| compound | space group | case | functional | remark | result |
|---|---|---|---|---|---|
| (010) Cu3MgGaSnO6 surface | C2 | - | r2SCAN | may be polar | surface energy 1.12 J/m² |
| CaGaTaO5 | C2/c | (001) surface, against: SiC | band alignment (HSE06, as a correction to r2SCAN) | about 0.8 eV more on a face of like energy | barrier for holes from cubic SiC by HSE06 1.15 eV |
| ZnFeCr4O8 | F222 | - | r2SCAN+U | - | density 5.19 g/cm³; energy above competing phases 1 meV/atom |
| Co5Al4Si | P4/mmm | - | r2SCAN | - | volume 11.1 Å³ per atom |
| CsCaSb | P4/nmm | - | HSE06+D3 | - | energy of formation -0.97 eV per atom |
| Bi2In4S9 | P21/m | neutral S vacancy (VS), at the S-rich extreme | HSE06+D3 | - | defect formation energy 2.04 eV |
| Li2HgAl2S5 | C2 | P replacing S (PS) | r2SCAN, against HSE06's band edges | - | defect's donor level, below the conduction-band bottom 2.31 eV; defect's acceptor level, above the valence-band top 1.18 eV; defect's deepest level, from the nearer band edge 1.18 eV; peak energy of the acceptor's emission 1.72 eV; defect's classical barrier to capture 1.65 eV |
| Ti4PdZnGa10 | Immm | - | r2SCAN | - | bulk modulus 121 GPa |
| Lu8Hf3Se18 | Cm | - | r2SCAN+D4 | - | shear modulus 26 GPa; Young's modulus 63 GPa |
| Hf2Zr2TiC3N2 | C2/m | - | PBEsol | - | bulk modulus 257 GPa |
| Cd4Te2SeS | R3m | - | r2SCAN+rVV10 | - | density 5.55 g/cm³; energy above competing phases 38 meV/atom; cohesive energy 2.61 eV/atom |
| Ca2CdSnTe4 | P4/mmm | - | HSE06 | - | theoretical band gap 0.00 eV |
| Ti3V3Ni16Si7 | Fmm2 | - | r2SCAN | - | volume 11.6 Å³ per atom |
| Mg3In28CrN32 | P3m1 | - | r2SCAN | - | static permittivity 14.3 |
| WAl6 | Cmcm | - | r2SCAN | - | volume 16.7 Å³ per atom |
| CoAlB | Cmcm | - | r2SCAN | - | volume 10.1 Å³ per atom |
| (110) PdPtSi2 surface | Pmc21 | - | RPA, on RPBE's structures | - | adsorption energy of H in the RPA -0.67 eV; adsorption energy of CO in the RPA -0.15 eV; adsorption energy of H less that of CO in the RPA -0.51 eV |
| (31-2) BaCa4Te5 surface | C2/m | - | r2SCAN+rVV10 | - | ionization potential 4.77 eV |
| Be2Ge2As3P | C2 | (100) surface | r2SCAN | - | surface energy 1.06 J/m² |
| TaMoS3 | P6322 | - | r2SCAN | - | volume 17.3 Å³ per atom |
| Cu2P | Fm-3m | (110) surface | r2SCAN | - | surface energy 0.99 J/m² |
| CdAl2SiP4 | Cmc21 | - | r2SCAN | - | volume 20.9 Å³ per atom |
| YZrNi2 | Amm2 | - | PBEsol | - | shear modulus 30 GPa; Young's modulus 83 GPa |
| NaNiCoO4 | C2/m | (001) surface, no spin | r2SCAN+U+rVV10 | - | surface energy 0.39 J/m² |